Simulation summary

- trigonal HfS6SnZr (P3m1): SCAN (remark: doubtful: it includes the strain energy of another functional's geometry) formation energy -0.99 eV/atom
- hexagonal Fe4SeTe3 (P-6m2): DFT-PBEsol formation energy -0.02 eV/atom
- orthorhombic O4TiW (Pmmm): SCAN (remark: doubtful: it includes the strain energy of another functional's geometry) formation energy -2.62 eV/atom
- hexagonal Fe6NiPt (P-6m2): BLYP (remark: doubtful: it includes the strain energy of another functional's geometry) formation energy 0.24 eV/atom
- AsFeNi2O6 (R3): DFT (LDA) (remark: doubtful: it includes the strain energy of another functional's geometry) formation energy -1.29 eV/atom
- tetragonal LaO8Si2Ta (I-4m2): DFT-PBEsol formation energy -2.87 eV/atom
- sulvanite copper tantalum sulfide: DFT-PBEsol formation energy -0.63 eV/atom
- trigonal Al3In5N4P4 (P3m1): PET-OMAD-S+D3(BJ) (machine-learned potential) formation energy -0.19 eV/atom
- trigonal BGaNP (P3m1): rev-vdW-DF2 formation energy -0.36 eV/atom
- ZrTiSn2Se8 (P2/m): r2SCAN+rVV10 (remark: doubtful: it includes the strain energy of another functional's geometry) formation energy -0.87 eV/atom
- Cd3HgSe4 (P3m1): DFT-PBEsol formation energy -0.47 eV/atom
- tetragonal AlSb2Tl (P-4m2): vdW-DF-cx formation energy 0.05 eV/atom
- orthorhombic Al8Cu3Pt (C222): PET-OMAD-S (machine-learned potential) formation energy -0.31 eV/atom
- monoclinic SSeTa (C2): DFT (LDA) (remark: doubtful: it includes the strain energy of another functional's geometry) formation energy -1.03 eV/atom
- willemite-II trisilicon tetranitride: DFT-PBEsol formation energy -1.14 eV/atom [experimental value: Si3N4 (phase not stated): formation enthalpy = -787.8 kJ/mol, or -1.166 eV/atom (298.15 K)]
- monoclinic SbSe2Te2V (P2/m): DFT-r2SCAN (remark: doubtful: it includes the strain energy of another functional's geometry) formation energy -0.36 eV/atom